{"formula": "α-cristobalite SiO2(101) with 4.9 single silanols per nm², then modified (added HF: 3.7 per nm²)", "case": "recoil ejection of HF from the surface, kick along the outward normal to the group HF as a whole, which has no covalent bonds to the surface and whose F lies 0.45 Å below the highest atom, 1.63 nm² cell at 0 K, one trajectory after a recoil of 1.359 eV, the departing fragment being the kicked atoms with any ligands that hung on them, less any that have broken away", "xc": "r2SCAN molecular dynamics", "remark": "may be off, as the trajectory didn't conserve energy well", "height of the departing fragment above its starting position at 14.8 fs [Å]": 0.53, "height of the departing fragment above its starting position at 28.3 fs [Å]": 1.00, "height of the departing fragment above its starting position at 43.3 fs [Å]": 1.51, "height of the departing fragment above its starting position at 59.8 fs [Å]": 2.02, "height of the departing fragment above its starting position at 79.3 fs [Å]": 2.54, "height of the departing fragment above its starting position at 101.8 fs [Å]": 3.02}
{"formula": "zinc-blende ZnS", "sg": "F-43m", "case": "In migration by the interstitial mechanism, path: the lowest for long-range travel, charge +1", "xc": "r2SCAN", "remark": "a rival form or path lies close; not checked against measurements", "lowest eigenvalue of the saddle-point elastic dipole tensor relative to the orientation-averaged ground state (positive for lattice expansion) [eV]": -3.4, "intermediate principal value of the saddle-point elastic dipole tensor relative to the orientation-averaged ground state (positive = expansive) [eV]": -3.2, "largest principal value of the saddle-point elastic dipole tensor relative to the orientationally averaged ground-state dipole tensor (positive for lattice expansion) [eV]": 13.5}
{"formula": "rhombohedral LaAlO3", "sg": "R-3c", "case": "interstitial Cl, with the pure elements as reservoirs", "xc": "HSE06", "remark": "a lower state may be missing; the guest may have taken a host atom's site; not checked against measurements", "defect formation energy E^f for a mid-gap Fermi level [eV]": 6.37, "ground-state defect charge for EF − EV = Eg/2 [e]": 1, "formation energy E_f of the defect with charge +2 for a Fermi level at the top of the valence band [eV]": 3.21, "formation energy E_f of the defect with charge +1 for a Fermi level at the top of the valence band [eV]": 3.63}
{"formula": "bare Cu(111) surface", "case": "C atom (bonded to 3 H and C; one of 2 alike) of intact adsorbed Et2S, surface coverage 1.14 nm⁻²", "xc": "r2SCAN+rVV10", "r(C-H) [Å]": 1.09, "bond length d(C-C) [Å]": 1.51, "Δz above the uppermost heavy atom of the adsorbate-free surface [Å]": 3.6}
{"formula": "4H-SiC", "sg": "P63mc", "case": "Mg on Si's site next to interstitial F, in its lowest form at each charge", "xc": "HSEsol", "remark": "the spin is unsure; not checked against measurements", "lowest principal value of the force dipole tensor at defect charge q = +1, Fermi level at the top of the valence band (positive when it dilates the crystal) [eV]": 18.2, "elastic dipole tensor, middle principal component, q = +1, EF at VBM, positive if the defect expands the lattice [eV]": 19.4, "maximum principal elastic dipole, charge +1, EF − E_VBM = 0 (positive for expansion) [eV]": 27.7}
{"formula": "a-InZnO (In:Zn = 1:1)", "case": "Zn atom (bonded to 4 O; 3.14 Å from the defect) at interstitial H (charge -1; as H on metal; nearest metals Zn at 1.7 Å, Zn at 1.8 Å, Zn at 2.8 Å, Zn at 3.1 Å and In at 3.5 Å)", "xc": "LAK on r2SCAN geometries", "remark": "such values missed their lab check; a learned potential made the glass; usually not the lowest form at this charge", "electric quadrupole interaction constant C_Q(⁶⁷Zn) [MHz]": 12.6}
{"formula": "wurtzite AlN", "sg": "P63mc", "case": "Be on Al's site next to Ti on Al's site, charge -1, spin 1/2, about Cs symmetry, nucleus: Al with 4 N at 1.85 to 1.90 Å, 3.22 Å from the atom with the most spin, mean of 2 alike", "xc": "DD-PBE0 on HSE06 geometries", "spin-up minus spin-down electron count in the atom's Voronoi cell [electrons]": 0.004}
{"formula": "ferroelectric Pca2_1 HfO2(111) film sandwiched between Ru(0001) electrodes under short-circuit conditions", "case": "6 cation planes thick, hcp Ru strained to fit the film, abrupt single-domain model, polarization counted from cubic fluorite, with 1/2 O added and 1/2 H added for each outermost cation at its top interface, polarized toward the top interface", "xc": "RPBE on r2SCAN+rVV10 geometries", "remark": "not checked against measurements; includes any change in the interface's reconstruction", "interface hydroxylation energy vs. O2 and H2 at 0 K, without corrections [eV per OH added]": -2.21}
{"formula": "HfZrO4", "sg": "Pc", "case": "Sr on Hf's site next to Y on Hf's site, polar orthorhombic phase, Hf and Zr in alternate (001) planes, charge 0, spin 1/2, about C1 symmetry, nucleus: Sr with 8 O at 2.34 to 2.86 Å, part of the defect, 2.45 Å from the atom with the most spin", "xc": "HSE06", "remark": "a lower, rearranged state exists; the isotropic part lacks core polarization", "a_iso(⁸⁷Sr) [MHz]": 0.61, "b(⁸⁷Sr) (hyperfine convention A∥ = a + 2b) [MHz]": -0.65}
{"formula": "vapor-phase ligand metathesis of PtCl2(CO)2 with SiF4 giving PtClF(CO)2 and SiClF3", "xc": "ωB97M-V//ωB97X-D3(BJ)", "remark": "not checked against measurements", "Δ‡H at 298 K (singlet PES, referenced to separated reactants) [kJ mol⁻¹]": 125.3}
{"formula": "a-GaZnO (Ga:Zn = 5:1)", "case": "Ga atom (bonded to 4 O at 1.78 to 1.85 Å), undefected host, quenched structure no. 4", "xc": "LAK on r2SCAN geometries", "remark": "such values missed their lab check; a learned potential made the glass", "NQCC C_Q for Ga-71 [MHz]": -13.1}
{"formula": "zincblende GaP", "case": "defect pair of Cd replacing Ga and Zn replacing Ga, charge -1, spin 1/2, about Cs symmetry, nucleus: Zn with 4 P at 2.34 to 2.39 Å, part of the defect, 2.36 Å from the atom with the most spin", "xc": "r2SCAN on HSE06 geometries", "⁶⁷Zn electric quadrupole coupling e²qQ/h [MHz]": 11.9, "spin-up minus spin-down electron count in the atom's Voronoi cell [electrons]": 0.026}